DFT results

Q: What does DFT-PBE give for Zn2SO (space group No. 8) (+4.5% shear strain between [001] and [100])?
A: The m_e* is 0.17 mₑ.

Task: estimate the WC result for GaAlBN3 (space group No. 156).
Answer: m_e* 0.36 mₑ

Task: estimate the DFT-PBEsol result for Ge2SiN4 (space group No. 9) (-1% biaxial strain in the (001) plane).
Answer: m_e* 0.31 mₑ

Q: What does PBE+D3(BJ) give for Ga4Te3Se (space group No. 156) (remark: doubtful: the gap is so narrow that the bands may be inverted)?
A: The m_e* is 0.26 mₑ.

Task: estimate the rev-vdW-DF2 result for MgGeCS (space group No. 25).
Answer: m_e* 0.38 mₑ

Task: estimate the DFT-PBEsol result for Mg2ZnO3 (space group No. 164) (+2% biaxial strain in the (0001) plane, other dimensions held).
Answer: m_e* 0.32 mₑ

Q: What does PBE+D3(BJ) give for Sn3S5Se (space group P3m1) (-2.25% biaxial strain in the (0001) plane, other dimensions held)?
A: The m_e* is 0.34 mₑ.

Q: What does DFT-PBE give for Tl2SnPbI6 (space group No. 123)?
A: The m_e* is 0.11 mₑ.

Task: estimate the DFT-PBE result for Cd2MgSe3 (space group P3m1) (+4.5% uniaxial strain along [1-100]).
Answer: m_e* 0.10 mₑ

Q: What does DFT-PBEsol give for SnGeSiO6 (space group P2)?
A: The m_e* is 0.49 mₑ.

Task: estimate the DFT-PBEsol result for ScZnAlO4 (space group No. 160) (-3% biaxial strain in the (0001) plane, other dimensions held).
Answer: m_e* 0.43 mₑ

Q: What does PW91 give for a freestanding sheet of tin selenide (SnSe) (remark: doubtful)?
A: The m_e* is 0.13 mₑ.

Q: What does r2SCAN+rVV10 give for Ge2Sb2STe4 (space group No. 160)?
A: The m_e* is 0.23 mₑ.

Task: estimate the DFT (LDA) result for GaBNP (space group P-6m2) (+1% biaxial strain in the (0001) plane, other dimensions held).
Answer: m_e* 0.21 mₑ

Q: What does DFT (LDA) give for SnGe3Se3Te (space group No. 6) (remark: doubtful: the gap is so narrow that the bands may be inverted)?
A: The m_e* is 0.24 mₑ.

Task: estimate the optB88-vdW result for InGa3Se2S2 (space group P3m1) (+2% uniaxial strain along [11-20]).
Answer: m_e* 0.12 mₑ

Q: What does DFT-PBEsol give for Y3ScO6 (space group P3m1) (on the lattice of La3ScO6)?
A: The m_e* is 1.23 mₑ.

Task: estimate the GFN1-xTB (tight binding) result for 27R-silicon carbide (-2.4% uniaxial strain along [1-100]).
Answer: m_e* 0.57 mₑ
When unstrained SiC (α, wurtzite, P63mc) is measured, the electron mass is 0.6 m_e.

Task: estimate the DFT-PBEsol result for Ba2SrTi3O9 (space group No. 38).
Answer: m_e* 0.64 mₑ

Q: What does DFT-PBEsol give for BaSrTi2O6 (space group I4mm) (+1% uniaxial strain along [100])?
A: The m_e* is 0.56 mₑ.

Q: What does DFT (r2SCAN) give for ZrGeO4 (space group P-4m2)?
A: The m_e* is 0.29 mₑ.

Task: estimate the GLLB-SC result for beta-quartz-type beryllium fluoride.
Answer: m_e* 0.73 mₑ

Task: estimate the DFT (LDA) result for K2SnGeCl6 (space group No. 6) (-1.5% biaxial strain in the (100) plane).
Answer: m_e* 0.85 mₑ

Q: What does DFT-PBEsol give for YSc3AlInN6 (space group Pmm2) (-1.6% uniaxial strain along [100])?
A: The m_e* is 0.35 mₑ.

Task: estimate the DFT (LDA) result for Li2GaAlO4 (space group No. 12).
Answer: m_e* 0.48 mₑ

Q: What does DFT-PBE give for BaAl2ZrO6 (space group No. 123)?
A: The m_e* is 0.61 mₑ.

Q: What does r2SCAN+D3(BJ) give for WMoSe3Te (space group P3m1) (-3.6% biaxial strain in the (0001) plane, other dimensions held)?
A: The m_e* is 0.49 mₑ.

Task: estimate the LAK result for SnGeSi2O8 (space group P3) (at 4 GPa).
Answer: m_e* 0.54 mₑ

Task: estimate the mBJ result for AlGa2P3 (space group No. 119) (+1% biaxial strain in the (001) plane).
Answer: m_e* 0.38 mₑ

Task: estimate the DFT (r2SCAN) result for HfSiO4 (space group Fmmm) (-1.6% uniaxial strain along [010]).
Answer: m_e* 0.75 mₑ

Q: What does PBE+D3(BJ) give for CuGaBr4 (space group P2/m) (remark: doubtful: the gap is so narrow that the bands may be inverted)?
A: The m_e* is 1.28 mₑ.

Task: estimate the PBEsol+U result for TiSiO4 (space group P2) (remark: doubtful).
Answer: m_e* 6.83 mₑ